Simulation summary

A neutral vacant hafnium site in HfSb2 (space group P4/nmm, tetragonal) (24-atom cell, Sb-rich) was studied in DFT-HSE06 (remark: doubtful: it includes the strain energy of another functional's geometry), where its formation enthalpy equals 1.52 eV.
The (10-10) surface of Pb6STe5 (space group P-3m1) (3.9 Å film) was studied in PET-OMat-S (machine-learned potential), where its surface energy per unit area equals 0.34 J m⁻².
Cd2Cu4Si2Te5S3 (space group P1, triclinic) was studied in DFT-HSE06, where its calculated density equals 5.327 g/cm^3, its average nearest-neighbor distance equals 2.377 Å, its lattice parameter a equals 6.809 Å, its unit cell dimension b equals 7.056 Å, its cell parameter along the c axis equals 8.237 Å and its average distance from S to its 4 nearest neighbors equals 2.382 Å.
Within DFT-r2SCAN, CrPt7 (space group Fm-3m) is found to have a DOS within ~0.4 eV of E_F of 1.240 states/eV per atom, a spin polarization near E_F of 23.41 %, a G_H of 70.25 GPa, a Hill Young's modulus E_H of 192.9 GPa, an elastic constant C11 of 325.1 GPa and an elastic constant C12 of 216.7 GPa.
a NbVO4(010) slab (space group Cmm2, orthorhombic) (10.0 Å film) was studied in DFT-HSE06, where its net spin moment equals 0.30 μ_B/atom.
Within DFT (LDA), a Ga2NP(010) slab (space group Cm, monoclinic) (8.8 Å film) is found to have an electron affinity χ of 4.62 eV.
a SnZnF6(10-10) slab (space group R-3, rhombohedral) (7.6 Å film) was studied in DFT-HSE06, where its valence band maximum below the vacuum level equals 10.05 eV.
Within HISS, a BeLiN(001) slab (space group P21/c, monoclinic) (7.1 Å film) (remark: doubtful: it includes the strain energy of another functional's geometry) is found to have a surface energy per unit area of 2.75 J m⁻².